First-principles data

bare silicon (001) surface with a 2×1 reconstruction, band of the twist of SiH2 bonded to C and Ge (mixed with the rock of CH3 bonded to Si; one mode per cell) at the reacting site after the step SiH3CH3(g) → SiH2CH3* + H* (at neighbouring atoms of two dimers in one row (bare Si and bare Ge)), 2.4 nm² per periodic cell by DFT (PBEsol) (remark: not checked against measurements; the product may have lower forms) → IR intensity per cell with the field normal to the surface 0.0 km/mol
fluorinated (-111) facet of m-HfO2 carrying 18.3 F per square nanometre, reaction Hf* + F* + HCOOH(g) → Hf(HCOO)* + HF(g) at a top Hf atom (originally bonded to already come out onto the surface, 6.3 Å from its site, and has 6 F), rebuilt surface, 1.31 nm² simulation cell by r²SCAN+rVV10 (remark: not checked against measurements; the surface has many rebuilt forms, and lower ones may exist; the surface is metastable, as it has a lower form) → ligand uptake energy (negative = exothermic) -0.08 eV
α-cristobalite SiO2(101) with 2.4 OSiMe3 and 2.4 OH per nm², N atom (in F2N; bonded to 2 F, and to C of the surface) of reacted NF3 (split into CH3F2N (with CH3 from the slab, with no bond to the surface) and F (on Si)), coverage 0.61 per nm² by r²SCAN on r²SCAN+rVV10 geometries (remark: one of several forms of this termination; other products may be lower) → ground-state Bader charge of N 0.16 e
HfO2:In (Pca2₁, 6.25% cation-site substitution, 1.56% of O sites vacant for charge balance), (001) layer biaxially strained by +2%, one Hf30In2O63 quasirandom cell, no configurational averaging by DFT (PBEsol) (remark: not checked against measurements) → a-axis lattice constant 5.335 Å, lattice parameter b 5.129 Å, c 5.002 Å
amorphous In-Ga oxide (In:Ga = 1:1), O atom (bonded to 4 In; 3.72 Å from the defect) (the lower in shift of 2 such) at interstitial H (charge -1; as a hydroxyl; nearest metals In at 2.7 Å, In at 2.7 Å, Ga at 2.9 Å, In at 3.0 Å and In at 3.0 Å) by DFT (r2SCAN) (remark: not checked against measurements; a learned potential made the glass; metals trap two of the electrons, and in HSE06 such forms are almost never as stable as charge +1; without the cell's charged background, about 0.2 eV higher per unit of positive charge; with the core hole its sign may differ) → initial-state oxygen 1s core-electron binding energy minus its mean value in the film without defects 0.13 eV, change in the atom's initial-state O 1s binding energy on introducing the defect 0.03 eV
reaction Ti(NH3)* → Ti* + NH3* on N/Ti-terminated TiN(100) by optB88-vdW//rev-vdW-DF2 (remark: the same calculation in rev-vdW-DF2 missed its lab check) → barrier height from the adsorbed reactant to the transition state 0.55 eV
gaseous TiCp(OMe)2, name: (cyclopentadienyl)dimethoxotitanium by ωB97M-V//ωB97X-D3(BJ) → Ti(3d) character of the hole left by vertical ionisation 83 %, Ti(4s) character of the hole left by vertical ionisation 9 %, ionized-orbital character not attributable to occupied free-atom shells (vertical ionization) 4 %, r.m.s. radius of the orbital that loses an electron on vertical ionisation 1.2 Å
an isolated pair of neutral Ca and Sn atoms, lowest electronic state found, the interaction energy over the bare nuclei's repulsion by scalar-relativistic r²SCAN (remark: not checked against measurements) → φ(r = 0.25 Å) 0.179, φ(r = 0.3 Å) 0.141, φ(r = 0.35 Å) 0.111, φ(r = 0.4 Å) 0.0893, φ(r = 0.45 Å) 0.0729, φ(r = 0.5 Å) 0.0606